Task: estimate the r2SCAN result for Cu₁₁Al₉ (P2/m).
Answer: modulus of rigidity 77 GPa and tensile modulus 193 GPa

Task: estimate the r2SCAN result for Zr₈Si (I4/mmm).
Answer: modulus of rigidity 37 GPa and tensile modulus 99 GPa